Calculations on VCo₃ [P6₃/mmc, No. 194] (under biaxial strain of -3% in the (101̄0) plane) with MACE-MPA-0 (machine-learned potential) yield an energy relative to the unstrained cell of 29.25 meV/atom and a mean in-plane stress, positive in tension of -15.23 GPa.
Calculations on W2Ru5 [R-3m] (-1.2% biaxial strain in the (0001) plane) with PET-OMat-S (machine-learned potential) yield an energy relative to the unstrained cell of 7.512 meV/atom and a mean in-plane stress, positive in tension of -7.141 GPa.